At the r²SCAN level, the ordered In₀.₅Al₀.₅Se(010) surface (space group P1̄) (10.1 Å film) shows an electron affinity (EA) of 3.82 eV. At the HSE06 level, Y₄ScAg₅ (space group P4/mmm) (remark: doubtful: it includes the strain energy of another functional's geometry) shows an E_f of -0.34 eV/atom. At the HISS level, the ScAuIn(112̄0) surface (space group P6₃/mmc) (9.5 Å film) shows an electronic density of states near the Fermi level (within about 0.2 eV) of 0.521 states/eV per atom. According to PBEsol, a slab model of the (110) surface of VNi (about 9 Å thick ({100} on the underlying cubic axes), with Pt for the outermost Ni) has a work function of 4.87 eV. According to TM, rock salt chromium(III) nitride (remark: not the ground state) has a calculated energy gap of 0.00 eV. At the HSE06+D3(BJ) level, In3SeF7 (space group P3m1) shows a calculated energy gap of 3.74 eV. At the HSEsol level, the Pt₃Cu₄(001) surface (space group I4/mmm) (12.1 Å film) shows an electronic density of states near the Fermi level (within about 0.2 eV) of 0.352 states/eV per atom. At the optB88-vdW level, lutetium oxide bromide (space group R3̄m) (remark: doubtful: the cell isn't fully relaxed) shows an electron band mass of 1.35 m_0. At the BEEF-vdW level, Pt substituting for In in wolframite InTaO4 (space group P2/c) (12.5% Pt) shows a net μ_spin per cell of 0.999 Bohr magnetons and a highest spin magnetic moment among all atomic sites of 0.590 Bohr magnetons. At the r²SCAN level, the RuRh₂(001) surface (space group I4/mmm) (11.3 Å film) shows a surface energy σ of 2.52 J/m². At the PBEsol level, a neutral arsenic-on-sulfur antisite (As_S) (site 1 of 2) in Sc₈As₄S₃ (space group C2/m) (30-atom cell, from the pure elements) shows a formation energy of 1.30 eV. According to MS1, a neutral tantalum vacancy (V_Ta) in Ta₂WSi₂ (space group P4/mbm) (30-atom cell) has an electronic density of states near the Fermi level (within about 0.4 eV) of 0.488 states/eV per atom. According to SevenNet-l3i5+D3(BJ) (machine-learned potential), CsRbPdSe2 (space group C2/m) has an isotropic shear modulus μ (Hill approximation) of 11.16 GPa, a polycrystalline Young's modulus (Hill) of 29.63 GPa, a largest normal-mode wavenumber at the simulation cell's Brillouin-zone center of 198.9 cm-1, a formation energy referenced to the Immm phases of Rb₂PdSe₂ and Cs₂PdSe₂ of 5.992 meV per atom, a Poisson's ratio (Hill) of 0.328 and a longitudinal sound speed in the polycrystalline material of 2.885 km/s. According to PBEsol, TiNb2TaCo4Si4 (space group Pmm2) has a density ρ of 8.061 g cm⁻³, a mean nearest-neighbour distance of 2.540 Å, a lattice parameter a of 3.490 Å, a lattice parameter b of 3.780 Å, a lattice parameter c of 11.91 Å and an average distance between Ti and its 12 nearest neighbours of 2.648 Å. At the HSE06 level, the Ir₂O₂F₃(001) surface (space group C2/c) (10.8 Å film) shows a work function of 6.16 eV. At the PBEsol level, a chlorine atom occupying a boron lattice site (Cl_B) in tetragonal dichromium boride (1 in 8) shows an electronic density of states near the Fermi level (within about 0.4 eV) of 0.854 states/eV per atom.